First-principles data

InGa2BSb3P (Cm) | DFT-PBEsol | lowest zone-center optical phonon frequency (negative if imaginary): 25.76 cm^-1
ZnNi2Ga (Fm-3m) | DFT-PBEsol | lowest zone-center optical phonon frequency (negative if imaginary): 168.6 cm^-1
zinc-blende SiGe (F-43m, no. 216), +2.4% uniaxial strain along [001] | DFT-PBEsol | lowest zone-center optical phonon frequency (negative if imaginary): 403.8 cm^-1
Cu<sub>4</sub>Au (I4/mmm, no. 139) | DFT-HSE06 | lowest zone-center optical phonon frequency (negative if imaginary): 101.0 cm^-1
PbGe<sub>12</sub>Si<sub>3</sub> (P3m1, no. 156) | DFT-PBEsol | lowest zone-center optical phonon frequency (negative if imaginary): 23.78 cm^-1
Sn<sub>2</sub>CdSe<sub>2</sub>Te (P3m1, no. 156), +3% biaxial strain in the (0001) plane | DFT-r2SCAN | lowest zone-center optical phonon frequency (negative if imaginary): -46.54 cm^-1
TiNbAu (P4/nmm), at 16 GPa | SevenNet-l3i5 (machine-learned potential) | lowest zone-center optical phonon frequency (negative if imaginary): 80.36 cm^-1
Ga<sub>2</sub>Au<sub>2</sub>Se<sub>3</sub>S (Pm, no. 6) | HSE06+D3 | lowest zone-center optical phonon frequency (negative if imaginary): 41.71 cm^-1